{"compound": "short-circuited TiN(111)/ZrO2(001)/TiN(111) capacitor with a polar Pca2_1 film and Ti-terminated electrodes", "system": "8 cation planes thick, rock-salt TiN strained to fit the film, abrupt single-domain model, polarization counted from cubic fluorite, with 1 O removed for each outermost cation at its top interface", "method": "LDA on r²SCAN+rVV10 geometries", "remark": "not checked against measurements; a band edge is near the Fermi level in r2SCAN+rVV10, so carriers may spill into the film; electrons in the film probably pin an interface's barrier", "change in mean electron barrier of both interfaces on polarization reversal (Pup − P_down) [eV]": -0.14}
{"compound": "short-circuited TiN(111)/Hf0.5Zr0.5O2(001)/TiN(111) capacitor with a polar Pca2_1 film and Ti-terminated electrodes", "system": "8 cation planes thick, ordered alloy, rock-salt TiN strained to fit the film, abrupt single-domain model, polarization counted from cubic fluorite, with 1/2 H added for each outermost cation at its top interface", "method": "LDA on r²SCAN+rVV10 geometries", "remark": "not checked against measurements", "change in mean electron barrier of both interfaces on polarization reversal (Pup − P_down) [eV]": 0.44, "energy difference between polarization states (up minus down) [J m-2]": 0.21}